MnRu3 (space group Pmmn), (100) surface, 8.3 Å film by PBEsol -> density of states within about 0.2 eV of the Fermi level 1.137 states/eV per atom, spin polarisation near the Fermi level -4.37 %, largest spin moment on one atom 2.602 μB
Ti5Pt3 (space group Cmmm), Co substituting for Pt (next to 4 Pt and 8 Ti), 1 in 12 by HSE06 -> substitution energy 2.07 eV
KTlCl2 (space group R-3m, No. 166), neutral H interstitial defect (H(i)), supercell of 28 atoms by MS-PBEl (remark: doubtful: differences from other cells or methods may come from unequal k-meshes, smearings or other settings) -> largest spin moment on one atom 0.336 μB
lanthanum vanadite (LaVO3), (100) thin film, ca. 8 Å thick, outermost oxygen exchanged for sulfur by HSEsol -> electron affinity 4.67 eV